{"formula": "monoclinic Mn4GeSi3", "sg": "P21, no. 4", "xc": "r²SCAN", "calculated VBM–CBM gap [eV]": 0.0}
{"formula": "rhombohedral CsRbCl", "sg": "R3m, no. 160", "xc": "vdW-DF3-opt2", "magnetic moment [Bohr magnetons per atom]": 0.0}
{"formula": "monoclinic Ag2In4Se7", "sg": "C2, no. 5", "xc": "a fit to the RPA's screening (on r2SCAN's bands)", "screening wave vector [Å⁻¹]": 1.17}
{"formula": "Mg3N2", "sg": "Ia-3", "xc": "Boltzmann equation in r2SCAN", "relative coherence contribution to the lattice thermal conductivity at 300 K (BTE, r2SCAN) [%]": 7.22, "κ_L anisotropy (max/min) at 300 K from the r²SCAN phonon BTE": 1.00, "smallest principal value of the lattice thermal conductivity tensor at 300 K from the Boltzmann transport equation with r²SCAN [W m⁻¹ K⁻¹]": 14.47, "average relative linewidth ⟨Γ/ω⟩ at 300 K from the r2SCAN phonon Boltzmann equation [%]": 1.07, "mean phonon thermal conductivity at 300 K calculated with the r2SCAN functional [W m⁻¹ K⁻¹]": 14.5}
{"formula": "CaHfO2", "sg": "R3m", "xc": "HSEsol", "cell volume per atom [Å3/atom]": 12}
{"formula": "WSeS", "sg": "P63mc", "case": "carriers: holes", "xc": "PBEsol, with the gap widened to HSE06's", "electronic part of the relative permittivity after widening the bandgap to that of HSE06": 11.5, "static dielectric constant ε_0 with a scissor correction to the HSE06 gap": 11.7}
{"formula": "Hf3InB4", "sg": "P-6m2", "xc": "r²SCAN", "calculated VBM–CBM gap [eV]": 0.0}
{"formula": "orthorhombic Sn5TeS4", "sg": "Pnma, no. 62", "xc": "r²SCAN", "density ρ [g/cm³]": 5.12, "ΔE vs. competing phases [meV atom⁻¹]": 19, "cohesive energy (E_coh) [eV atom⁻¹]": 3.46}
{"formula": "rhombohedral K2Mg2Zn15", "sg": "R-3m, no. 166", "xc": "r²SCAN", "modulus of rigidity (G) [GPa]": 30, "Young's modulus [GPa]": 77}
{"formula": "trigonal ZnBe2Se3", "sg": "P3m1, no. 156", "case": "temperature: 300, grain: 20", "xc": "r2SCAN+rVV10", "lattice thermal conductivity along the most conductive direction at 300 K (BTE, r2SCAN) [W m⁻¹ K⁻¹]": 28.70, "r2SCAN-BTE orientationally averaged lattice thermal conductivity at 300 K in the isotopically pure limit [W m⁻¹ K⁻¹]": 28.19, "proportion of heat-carrying phonon scattering due to four-phonon interactions in an r2SCAN BTE calculation at 300 K [%]": 8.6, "phonon mean free path at 50% cumulative lattice thermal conductivity at 300 K (BTE, r2SCAN) [nm]": 99.3, "phononic thermal conductivity κ_ph parallel to the crystallographic a axis at 300 K from the BTE at the r2SCAN level [W m⁻¹ K⁻¹]": 28.70, "κ_L along b at 300 K (r2SCAN, phonon BTE) [W m⁻¹ K⁻¹]": 28.70}
{"formula": "NaSn4As3", "sg": "R-3m", "case": "(0001) surface", "xc": "r²SCAN", "remark": "perhaps lowered by a distortion", "surface energy σ [J/m2]": 0.3}
{"formula": "monoclinic Co5CdIn10(011) surface", "sg": "Pm, no. 6", "xc": "r²SCAN", "surface energy σ [J/m2]": 0.8}